DFT results

AMSET without the carriers' screening of phonons (r²SCAN's bands fitted to HSE06's, with spin-orbit coupling) run on Bi3ScSe6 (space group P2_1/m, no. 11) finished: Seebeck coefficient calculated with AMSET at 600 K and a hole concentration of 10¹⁹ cm⁻³ = 358 μV/K, polar optical phonon scattering rate of holes in the pure crystal at 600 K = 277.3 per ps, ratio of POP to total scattering rate for holes in the pristine crystal at T = 600 K = 93 %, AMSET peak σS² along the most favorable axis divided by σS² along the least favorable axis at equal p-type doping and 600 K = 1000, electrical conductivity σ computed with AMSET for 10¹⁹ cm⁻³ hole doping at 600 K = 8 S/cm
AMSET without the carriers' screening of phonons (r²SCAN's bands fitted to HSE06's, with spin-orbit coupling) run on petzite (Ag3AuTe2) finished: Seebeck coefficient calculated with AMSET at 600 K and a hole concentration of 10¹⁹ cm⁻³ = 391 μV/K, polar optical phonon scattering rate of holes in the pure crystal at 600 K = 93.8 per ps, ratio of POP to total scattering rate for holes in the pristine crystal at T = 600 K = 82 %
AMSET without the carriers' screening of phonons (r²SCAN's bands fitted to HSE06's, with spin-orbit coupling) run on Ag2ZnGeTe4 (space group I-4, no. 82) finished: Seebeck coefficient calculated with AMSET at 600 K and a hole concentration of 10¹⁹ cm⁻³ = 327 μV/K, polar optical phonon scattering rate of holes in the pure crystal at 600 K = 36.5 per ps, ratio of POP to total scattering rate for holes in the pristine crystal at T = 600 K = 87 %, electrical conductivity σ computed with AMSET for 10¹⁹ cm⁻³ hole doping at 600 K = 110 S/cm
AMSET without the carriers' screening of phonons (r²SCAN's bands fitted to HSE06's, with spin-orbit coupling) run on Th3PN3 (space group R3m), temperature: 600, bands: hse06, carriers: holes, doping: 19 finished: Seebeck coefficient calculated with AMSET at 600 K and a hole concentration of 10¹⁹ cm⁻³ = 361 μV/K, AMSET power factor S²σ at optimal hole doping at 600 K = 8.0 μW/(cm K²), doping-optimised p-type AMSET power factor along the most favourable axis at 600 K = 11.6 μW/(cm K²), AMSET peak σS² along the most favorable axis divided by σS² along the least favorable axis at equal p-type doping and 600 K = 14.9, ZT_max (p-type, T = 600 K, κ_ph assumed) = 0.25
AMSET without the carriers' screening of phonons (r²SCAN's bands fitted to HSE06's, with spin-orbit coupling) run on Na2ZnPtO4 (space group P2/c), temperature: 600, bands: hse06, carriers: holes, doping: 19 finished: Seebeck coefficient calculated with AMSET at 600 K and a hole concentration of 10¹⁹ cm⁻³ = 528 μV/K, AMSET power factor S²σ at optimal hole doping at 600 K = 0.9 μW/(cm K²), doping-optimised p-type AMSET power factor along the most favourable axis at 600 K = 1.4 μW/(cm K²), AMSET peak σS² along the most favorable axis divided by σS² along the least favorable axis at equal p-type doping and 600 K = 2.7, ZT_max (p-type, T = 600 K, κ_ph assumed) = 0.05
AMSET without the carriers' screening of phonons (r²SCAN's bands fitted to HSE06's, with spin-orbit coupling) run on Cu2HgSiS4 (space group I-42m), temperature: 600, bands: hse06, carriers: holes, doping: 19 finished: Seebeck coefficient calculated with AMSET at 600 K and a hole concentration of 10¹⁹ cm⁻³ = 522 μV/K, AMSET power factor S²σ at optimal hole doping at 600 K = 21.1 μW/(cm K²), doping-optimised p-type AMSET power factor along the most favourable axis at 600 K = 23.9 μW/(cm K²), AMSET peak σS² along the most favorable axis divided by σS² along the least favorable axis at equal p-type doping and 600 K = 1.5, ZT_max (p-type, T = 600 K, κ_ph assumed) = 0.77
AMSET without the carriers' screening of phonons (r²SCAN's bands fitted to HSE06's, with spin-orbit coupling) run on PtGeSe (space group Pca2_1, no. 29) finished: Seebeck coefficient calculated with AMSET at 600 K and a hole concentration of 10¹⁹ cm⁻³ = 401 μV/K, polar optical phonon scattering rate of holes in the pure crystal at 600 K = 33.2 per ps, ratio of POP to total scattering rate for holes in the pristine crystal at T = 600 K = 80 %, electrical conductivity σ computed with AMSET for 10¹⁹ cm⁻³ hole doping at 600 K = 146 S/cm
AMSET without the carriers' screening of phonons (r²SCAN's bands fitted to HSE06's, with spin-orbit coupling) run on SnGe4Te4Se (space group R3m) finished: Seebeck coefficient calculated with AMSET at 600 K and a hole concentration of 10¹⁹ cm⁻³ = 347 μV/K, polar optical phonon scattering rate of holes in the pure crystal at 600 K = 36.7 per ps